Simulation summary

Calculations on Cu_i-Lu_Hf in baddeleyite-type HfO2 (net charge +2 e) with DFT-r2SCAN yield a q_Bader(Hf) for one atom 4.5 Å from the defect center of 2.66 e, a q_Bader(O) for one atom 4.7 Å from the defect center of -1.34 e and a q_Bader(O) for one atom 5.2 Å from the defect center of -1.34 e.
Calculations on a Hf atom (bonded to 10 C and 2 Cl) of intact adsorbed HfCp2Cl2 on clean TiN(100) surface (areal coverage of 0.86 per square nanometer) with r2SCAN on r2SCAN+rVV10 geometries (remark: a charge-transfer final state, so the main line may lie higher) yield a Bader charge on Hf in the core-hole state, including the charge of the hole of 1.73 e and a Bader electrons gained by the adsorbate upon core-hole creation (overestimates the charge transfer) of 1.14.
Calculations on a Hf atom (bonded to 1 H at 2.04 Å and 6 O at 2.06 to 2.26 Å; bonded to the added H; 2.9 Å into the orthorhombic Hf0.5Zr0.5O2 from the electrode's outer plane that the polarization points towards) at interstitial H (1.4 Å outside the electrode's outer plane that the polarization points towards) in a stack of orthorhombic Hf0.5Zr0.5O2 between W(001) electrodes with DFT-r2SCAN (remark: one small model of the interface) yield a ground-state net Bader charge on the hafnium atom of 2.58 e and an electron gain on the core-hole atom in bands within about 1 eV of the Fermi level of 0.75.
Calculations on a Hf atom (in C9H24HfN3; bonded to 3 N, and to 2 O of the surface) of the adsorbed product of the step O-H* + Hf(NEtMe)4 → O-Hf(NEtMe)3* + HNEtMe on hexagonal La2O3(0001) hydroxylated to 10.0 OH groups/nm² (areal coverage of 0.83 per square nanometer) with r2SCAN on r2SCAN+rVV10 geometries (remark: one of several forms of this termination; the surface is metastable, as it has a lower form; the product may have lower forms; a little less sure, as it converged slowly) yield a Bader charge on Hf in the core-hole state, including the charge of the hole of 2.50 e and a Bader electrons gained by the adsorbate upon core-hole creation (overestimates the charge transfer) of 0.34.